clean Al(111), band of the antisymmetric Mo-C stretch of C bonded to Mo and O (3 modes per cell) at the reacting site after the step Mo(CO)6 → Mo(CO)5* + CO*, cell area 1.1 nm²
functional: r2SCAN+rVV10
remark: such values missed their lab check in r2SCAN+rVV10; the product may have lower forms
ω_harm (lowest mode of the band): 392 cm-1
harmonic frequency ω of the band's highest-frequency mode: 402 cm-1

amorphous GaZnO_x (Ga/Zn = 1/1), O atom (bonded to 1 Ga and 2 Zn; 2.73 Å from the defect) at an O vacancy (charge 0; the missing O was bonded to 2 Ga and 1 Zn; nearest metals Ga at 1.4 Å, Zn at 1.8 Å, Ga at 2.0 Å, Zn at 3.1 Å and Zn at 3.2 Å)
functional: r2SCAN meta-GGA
remark: not checked against measurements; a learned potential made the glass; with the core hole its sign may differ
initial-state chemical shift of the O 1s binding energy from its mean in the defect-free film: -0.37 eV
initial-state O 1s core-level binding energy shift relative to the same atom in the defect-free structure: 0.19 eV